[r²SCAN+U] Ti3O4 in Fmm2: average QTAIM atomic volume of Ti = 8.3 Å^3, average QTAIM atomic volume of O = 12.1 Å^3
[r2SCAN meta-GGA] hexagonal Ce3MnGaS7 in P6_3: average QTAIM atomic volume of Ce = 20.1 Å^3, average QTAIM atomic volume of Mn = 10.8 Å^3, average QTAIM atomic volume of Ga = 11.7 Å^3, average QTAIM atomic volume of S = 26.8 Å^3